Computed values

triclinic GaHgCl4 (space group P-1) | r2SCAN+rVV10 | average volume of mercury atoms by Bader partitioning: 25.9 Å3 | average volume of gallium atoms by Bader partitioning: 10.7 Å3 | average volume of chlorine atoms by Bader partitioning: 30.5 Å3
orthorhombic Ru3NbSc2 (space group Cmmm) | DFT (r2SCAN) | modulus of rigidity (G): 91.8 GPa | tensile modulus: 236 GPa | Poisson's ratio ν: 0.29 | ρ: 8.35 g/cm^3 | bulk modulus −V(∂P/∂V): 183 GPa | universal anisotropic index: 0.33